First-principles data

compound, case, method, result
the third transition state in the aqueous cleavage of the Ge-Ge bond of Ge(GeH3)(OH)2-GeH3 (a cluster model of germanium) by water (helped by ethylenediamine), "3 further explicit waters, etchant at 1 mol/L, associative path; at this point: H transfer", ωB97M-V/SMD//B3LYP-D4, intrinsic atomic orbital charge on the central Ge 1.32 e; intrinsic atomic orbital charge on the leaving Ge -0.09 e
third intermediate in the aqueous cleavage of the Ge-Sn bond of GeF3-SnH3 (a cluster model of GeSn) by HF, "3 further explicit waters, etchant at 1 mol/L, associative path; at this point: with the bond broken and a new group on the center", ωB97M-V/SMD//B3LYP-D4, intrinsic atomic orbital charge on the central Ge 1.97 e; intrinsic atomic orbital charge on the leaving Sn -0.02 e; Ge-O Wiberg bond order (new bond) 0.49
"TS2 of the aqueous GeH(SiH3)2-SiH3 + F⁻ reaction (Ge–Si cleavage, cluster model of SiGe)", "3 further explicit waters, etchant at 1 mol/L, direct path with no adduct; at this point: H transfer", ωB97M-V/SMD//B3LYP-D4, intrinsic atomic orbital charge on the central Ge 0.50 e; intrinsic atomic orbital charge on the leaving Si -0.07 e
the intermediate in the aqueous cleavage of the Ge-Si bond of GeH3-SiH3 (a cluster model of SiGe) by water, "3 further explicit waters, in pure water, direct path with no adduct; at this point: with the bond broken and a new group on the center", ωB97M-V/SMD//B3LYP-D4, intrinsic atomic orbital charge on the central Ge 0.83 e; intrinsic atomic orbital charge on the leaving Si -0.28 e; Ge-O Wiberg bond order (new bond) 0.60
fifth transition state in the aqueous oxidation of the Ge-Si bond of Ge(OH)3-SiH3 (a cluster model of SiGe) by H2O2, "3 further explicit waters, etchant at 1 mol/L, multistep oxidation; at this point: Ge-O forms, O-O breaks and H transfer", ωB97M-V/SMD//B3LYP-D4, intrinsic atomic orbital charge on the central Ge 0.99 e; intrinsic atomic orbital charge on the leaving Si 1.03 e; Ge-O Wiberg bond order (forming bond) 0.45
third transition state in the aqueous cleavage of the Ge-Ge bond of Ge(GeH3)(SiH3)(OH)-GeH3 (a cluster model of SiGe) by HF2⁻, "3 further explicit waters, etchant at 1 mol/L, direct path with no adduct; at this point: 2 H transfers", ωB97M-V/SMD//B3LYP-D4, intrinsic atomic orbital charge on the central Ge 0.98 e; intrinsic atomic orbital charge on the leaving Ge -0.28 e
third transition state in the aqueous oxidation of the Ge-Sn bond of GeF3-SnH3 (a cluster model of GeSn) by peracetic acid, "3 further explicit waters, etchant at 1 mol/L, multistep oxidation; at this point: H transfer", ωB97M-V/SMD//B3LYP-D4, intrinsic atomic orbital charge on the central Ge 0.98 e; intrinsic atomic orbital charge on the leaving Sn 1.06 e
second transition state in the aqueous cleavage of the Ge-O bond of Ge(GeH3)3-OH (a cluster model of germanium) by H3PO4, "3 further explicit waters, etchant at 1 mol/L, associative path; at this point: Ge-O breaks", ωB97M-V/SMD//B3LYP-D4, intrinsic atomic orbital charge on the central Ge 0.40 e; intrinsic atomic orbital charge on the leaving O -0.87 e